Computed values

SevenNet-0 (machine-learned potential) run on orthorhombic Al4BAs5 [Imm2, No. 44] finished: formation energy = -0.3 eV/atom
revPBE run on orthorhombic SnSeO4 [Pnma, No. 62] (remark: doubtful: it includes the strain energy of another functional's geometry) finished: formation energy = -0.7 eV/atom